DFT results

cubic LiRhAl2 (Fm-3m), Cd(Al) defect, 1 in 16 | BLYP (remark: doubtful: it includes the strain energy of another functional's geometry) | ΔE_sub 1.30 eV
orthorhombic BaPd2SbBi (Pmm2) | PBE | lattice parameter a 4.869 Å | unit-cell parameter b 4.878 Å | c lattice constant 10.97 Å | density 8.681 g cm⁻³ | mean nearest-neighbour (NN) spacing 2.927 Å | minimum interatomic distance 2.714 Å
orthorhombic TiMoP2(010) slab (Imm2), 6.6 Å film | r2SCAN | mean nearest-neighbour (NN) spacing 2.443 Å | distance between the top and bottom atomic planes of the slab 5.354 Å | minimum interatomic distance 2.362 Å
CoTi, (110)-oriented film, about 8 Å thick, with Pt for the outermost Ti | PBE | DOS near EF (about ±0.2 eV) 1.138 states/eV per atom | spin polarization around the Fermi energy -52.24 % | largest single-site spin moment (m_max) 1.609 Bohr magnetons